| formula | space group | functional | shear modulus of elasticity [GPa] | Young's modulus E [GPa] |
|---|---|---|---|---|
| PtGaSe3 | P-3m1 | r2SCAN+rVV10 | 24 | 59 |